First-principles data

Within r2SCAN, rhombohedral InAu$_2$Sb (R$\bar{3}$m) is found to have a lowest zone-centre optic mode frequency (negative when imaginary) of 80.37 1/cm.

Measurements on unstrained CdS (P63mc) find a thermal conductivity of 0.2 W/(cm K) (300 K) and a thermal conductivity of 20 W/(m K) (along c, 300 K). Measurements on unstrained CdS (greenockite, P63mc) find a thermal conductivity of 14 W/(m K) (in the basal plane). wurtzite CdS (P63mc) (+2% uniaxial strain along [0001]) was studied in PBEsol, where its lowest zone-centre optic mode frequency (negative when imaginary) equals 43.01 1/cm, its Tr(κ$_L$)/3 at 300 K equals 14.96 W m⁻¹ K⁻¹, its in-plane (⊥ c) lattice thermal conductivity at 300 K equals 14.23 W m⁻¹ K⁻¹, its c-axis κ$_{lat}$ at 300 K equals 16.41 W m⁻¹ K⁻¹ and its directionally averaged lattice thermal conductivity at 300 K without isotope scattering equals 15.72 W m⁻¹ K⁻¹.